SiOCN (amorphous, 11 at% H, model formula Si40O40N18C10H14), one He atom, lowest-energy site in one cell, centered 2.85 Å from the nearest atom of the pristine glass, shortest contact He–H 2.84 Å by r2SCAN on r2SCAN+rVV10 geometries (remark: not checked against measurements; the glass is a bond-switching model) -> gas insertion energy E_ins (w.r.t. the free gas, negative for binding) -0.01 eV
amorphous phase of HfSiO4, one Ar atom by rev-vdW-DF2 on r2SCAN+rVV10 geometries (remark: not checked against measurements; a learned potential made the glass) -> solution energy at the most stable site (relative to the free gas, negative if bound, median of 5 cells) -0.17 eV
OH-terminated amorphous TiO2 (4.1 OH nm⁻²), reaction [C4H9S]* + MoO2Cl2 → Cl* + [C4H9S]MoO2Cl at a full inhibitor layer of butanethiol (bound by BuSH + OH* → C4H9S* + H2O; 2.7 per nm²), 1.46 nm² surface unit cell by HSE06-D3(BJ)//r2SCAN+rVV10 (remark: not checked against measurements; one patch of a glass that a learned potential made) -> overall energy change of reaction from isolated reactants to isolated products 0.21 eV
dried amorphous SiO2, with strained, exposed Si and 1.4 free OH per nm², surface O atom (bonded to 2 Si, and to Ru of the adsorbate; 1.8 Å below the adsorbate-free surface's top heavy atom) beside intact adsorbed RuO4, coverage 0.69 per nm² by r2SCAN on r2SCAN+rVV10 geometries (remark: one small patch, and a learned potential made the glass; the surface is metastable, as it has a lower form) -> ground-state Bader charge of O -1.48 e, Bader atomic charge q(O) in the core-hole final state, hole charge counted -0.90 e
gaseous Hdmpd, Hdmpd: 2,4-dimethyl-1,3-pentadiene, dmpd: 2,4-dimethylpentadienyl by ωB97X-D3(BJ) -> dipole moment 0.53 D
wurtzite Zn0.67Mg0.33O with Al on 8.33% of the cation sites and compensating vacancies on 4.17% of the cation sites, stress-free, one quasi-random Zn26Mg16Al4O48 cell by DFT-LDA (remark: the same calculation in r2SCAN+rVV10 missed its lab check) -> high-frequency relative permittivity ε∞ perpendicular to c 3.78, electronic contribution-only relative permittivity ε∞,33, 3 ∥ c 3.86
Ti2AlC (P6_3/mmc, #194), substitutional silver impurity at the titanium site (Ag_{Ti}) by PBEsol on r2SCAN geometries (remark: not checked against measurements) -> E_sol(Ag), μ_Ag = E_bulk(Ag), μ_Ti = E_bulk(Ti) 3.60 eV
OH-terminated amorphous Al2O3 (7.2 OH nm⁻²), Mo(CO)6 adsorbed on a full inhibitor layer of CF3COOH (bound by CF3COOH + OH* → C2O2F3* + H2O; 3.6 per nm²), 1.11 nm² surface unit cell by rev-vdW-DF2//r2SCAN+rVV10 (remark: not checked against measurements; one patch of a glass that a learned potential made; the slab has a lower form) -> adsorption energy for molecular (undissociated) adsorption, negative if favorable -0.46 eV
freestanding (001)-oriented HfO2 thin film 8 cation layers thick, cut from the ferroelectric orthorhombic Pca2_1 phase, polar axis: c, cell area: 26 Å², adsorbed H2O: 2 per face, H⁺ moved from positive to negative face: 1 by r2SCAN+rVV10 (remark: not checked against measurements) -> interlayer spacing between cation layers 7 and 8 (numbered from the positively polarized surface) 2.505 Å
gaseous WOCl4(NHMe2), name: tetrachloro(dimethylamine)oxotungsten by binary-encounter-Bethe (BEB) theory on Hartree-Fock orbitals with an ωB97M-V threshold (remark: not checked against measurements; Hartree-Fock's electronic state may differ from DFT's) -> total electron-impact ionization cross section at 100 eV 23.5 Å², total electron-impact ionization cross section at 200 eV 18.9 Å², total electron-impact ionization cross section at 500 eV 11.1 Å², total electron-impact ionization cross section at 1000 eV 6.77 Å²
amorphous Al2O3 between TiN(001) electrodes with 5.2 more O per nm², N atom (bonded to 6 Ti at 2.10 to 2.15 Å; 3.0 Å from the defect's centre; 2.2 Å into the electrode from the electrode's outer plane) at an N vacancy (4.3 Å into the electrode from the electrode's outer plane) in a stack by LAK ΔSCF on r2SCAN geometries (remark: atoms' shifts narrowly missed their lab check; one small model of the interface; the stack has a lower, rebuilt form) -> XPS binding energy of N 1s with respect to the Fermi level, calibrated to a single experimental line 397.07 eV, N 1s XPS peak shift on the binding-energy scale, measured from the mean position inside the defect-free electrode -0.17 eV
a vacancy of O at the 180° domain wall on (11-20) in R3c LiNbO3, the Y wall, charge +2, defect at (0.25, 0.625, 0.875) of the non-polar parent's rhombohedral cell, one defect per 82 Å² of wall by r2SCAN on r2SCAN+rVV10 geometries (remark: not checked against measurements; uncorrected for its images' field, which can attract the wall) -> domain-wall step barrier through the defect, easier direction 0.184 eV, activation energy for the domain wall to step through the defect (harder direction) 0.224 eV, overall energy barrier for the domain wall to pass the defect, easier direction 0.283 eV, highest overall energy barrier for domain-wall motion past the defect in the harder direction 0.309 eV